First-principles data

formula & space group & theory & result \\
\hline
Cs2RbInBi2 & Ibam & hybrid DFT (HSE06) & computed smallest direct band-gap energy Eg,dir 0.81 eV; bandgap calculated with spin–orbit coupling (SOC) 0.26 eV; computed Eg^dir (with SOC) 0.33 eV \\
CsNaTc2O8 & R-3m & hybrid DFT (HSE06) & computed smallest direct band-gap energy Eg,dir 5.00 eV; bandgap calculated with spin–orbit coupling (SOC) 4.95 eV \\